Computed values

* trigonal BaSi2: anisotropic Eliashberg theory in PBEsol superconducting critical temperature T_c (anisotropic Migdal–Eliashberg) 0.4 K; vs lab value: superconducting temperature = 6.8 K (EuGe2 type, high-pressure-synthesised form)
* monoclinic Cu2Se5Sr2Zr (C2/m): hybrid DFT (HSE06) average volume per atom 23.7 Å³/atom